DFT results

1. non-crystalline In–Ga–Zn oxide with [In]:[Ga]:[Zn] = 3:2:1, In atom (bonded to 6 O at 2.14 to 2.28 Å), defect-free, quenched sample 7: r2SCAN with semicore states (remark: such values missed their lab check, which had only other elements; a learned potential made the glass) ¹¹⁵In NMR quadrupolar coupling parameter C_Q -144 MHz
2. amorphous In-Ga oxide (In:Ga = 2:1), In atom (bonded to 6 O; 2.46 Å from the defect) at an O vacancy holding two H (charge +2; as one H on metal and a hydroxyl; the missing O was bonded to 1 In and 2 Ga; nearest metals Ga at 2.0 Å, Ga at 2.1 Å, In at 2.4 Å, In at 3.0 Å and Ga at 3.7 Å): LAK on r2SCAN geometries (remark: such values missed their lab check, which had only other elements; a learned potential made the glass) ¹¹⁵In NMR quadrupolar coupling parameter C_Q -221 MHz